{"formula": "Ag5PO4Te", "sg": "P4/nmm, tetragonal", "xc": "r2SCAN", "298 K rms displacement ⟨u_c²⟩^(1/2) of tellurium atoms [Å]": 0.105, "rms thermal displacement of Te atoms normal to the c axis at 298 K [Å]": 0.110}
{"formula": "Ti2P3O12", "sg": "R-3c, rhombohedral", "xc": "r2SCAN", "298 K rms displacement ⟨u_c²⟩^(1/2) of titanium atoms [Å]": 0.078, "rms thermal displacement of Ti atoms normal to the c axis at 298 K [Å]": 0.077, "298 K rms displacement ⟨u_c²⟩^(1/2) of phosphorus atoms [Å]": 0.080, "rms thermal displacement of P atoms normal to the c axis at 298 K [Å]": 0.074, "298 K rms displacement ⟨u_c²⟩^(1/2) of oxygen atoms [Å]": 0.115, "rms thermal displacement of O atoms normal to the c axis at 298 K [Å]": 0.117}
{"formula": "Sn2CaO5", "sg": "P-1, triclinic", "xc": "r2SCAN", "root-mean-square displacement of calcium atoms along a at 298 K [Å]": 0.084, "√⟨u_b²⟩ of Ca at 298 K [Å]": 0.082, "298 K rms displacement ⟨u_c²⟩^(1/2) of calcium atoms [Å]": 0.092, "root-mean-square displacement of tin atoms along a at 298 K [Å]": 0.062, "√⟨u_b²⟩ of Sn at 298 K [Å]": 0.068, "298 K rms displacement ⟨u_c²⟩^(1/2) of tin atoms [Å]": 0.068}
{"formula": "congolite (Fe3B7O13Cl)", "xc": "r2SCAN+U", "298 K rms displacement ⟨u_c²⟩^(1/2) of iron atoms [Å]": 0.079, "rms thermal displacement of Fe atoms normal to the c axis at 298 K [Å]": 0.076, "298 K rms displacement ⟨u_c²⟩^(1/2) of boron atoms [Å]": 0.065, "rms thermal displacement of B atoms normal to the c axis at 298 K [Å]": 0.061, "298 K rms displacement ⟨u_c²⟩^(1/2) of oxygen atoms [Å]": 0.069, "rms thermal displacement of O atoms normal to the c axis at 298 K [Å]": 0.064}
{"formula": "TaYO4", "sg": "P21/c, monoclinic", "xc": "r2SCAN", "root-mean-square displacement of yttrium atoms along a at 298 K [Å]": 0.082, "√⟨u_b²⟩ of Y at 298 K [Å]": 0.070, "298 K rms displacement ⟨u_c²⟩^(1/2) of yttrium atoms [Å]": 0.065, "root-mean-square displacement of tantalum atoms along a at 298 K [Å]": 0.062, "√⟨u_b²⟩ of Ta at 298 K [Å]": 0.062, "298 K rms displacement ⟨u_c²⟩^(1/2) of tantalum atoms [Å]": 0.058}
{"formula": "YPaSe4", "sg": "C2/m", "xc": "r2SCAN+rVV10", "root-mean-square displacement of selenium atoms along a at 298 K [Å]": 0.114, "√⟨u_b²⟩ of Se at 298 K [Å]": 0.106, "298 K rms displacement ⟨u_c²⟩^(1/2) of selenium atoms [Å]": 0.112}
{"formula": "α-Tb2S3", "xc": "r2SCAN", "root-mean-square displacement of terbium atoms along a at 298 K [Å]": 0.077, "√⟨u_b²⟩ of Tb at 298 K [Å]": 0.072, "298 K rms displacement ⟨u_c²⟩^(1/2) of terbium atoms [Å]": 0.087, "root-mean-square displacement of sulfur atoms along a at 298 K [Å]": 0.080, "√⟨u_b²⟩ of S at 298 K [Å]": 0.081, "298 K rms displacement ⟨u_c²⟩^(1/2) of sulfur atoms [Å]": 0.084}
{"formula": "Ba2CaWN4", "sg": "Fddd", "xc": "r2SCAN", "root-mean-square displacement of tungsten atoms along a at 298 K [Å]": 0.069, "√⟨u_b²⟩ of W at 298 K [Å]": 0.062, "298 K rms displacement ⟨u_c²⟩^(1/2) of tungsten atoms [Å]": 0.081, "root-mean-square displacement of nitrogen atoms along a at 298 K [Å]": 0.121, "√⟨u_b²⟩ of N at 298 K [Å]": 0.121, "298 K rms displacement ⟨u_c²⟩^(1/2) of nitrogen atoms [Å]": 0.128}